| Crystal | Case | Theory | Remark | ΔE(free molecule + empty glass → pre-reaction complex) [eV] |
|---|---|---|---|---|
| amorphous SiCN:H with a hydrogen content of 39 at.% (simulation cell Si36N22C28H54) | reaction Si-C + H2S → Si-SH + H-C of one molecule with one Si-C bond, at one 1.89 Å bond picked for a low transition state and for a low product, with the attacked Si bonded to 1 H, 1 N and 2 C, and the leaving C to 1 H and 3 Si at angles of 90°, 110° and 146° to the bond | PBE0-D3(BJ) on r2SCAN+rVV10 geometries | not checked against measurements; the glass is a bond-switching model | -0.52 |